DFT results

LAK on r2SCAN geometries gives a Ga atom (neighbours O at 1.84, 1.84 and 1.87 Å; H at 1.56 Å; nearest metal In at 2.99 Å; 1.56 Å from the defect) at interstitial H (charge -1; as H on metal; nearest metals Ga at 1.6 Å, Ga at 2.0 Å, Ga at 2.8 Å, Zn at 3.3 Å and In at 3.4 Å) in amorphous InGaZnO4 with a low mass density of 4.75 g cm⁻³ (remark: such values missed their lab check; a learned potential made the glass; usually not the lowest form at this charge) a quadrupole coupling C_Q of ⁷¹Ga of 19.7 MHz and a field-gradient asymmetry η of 0.56.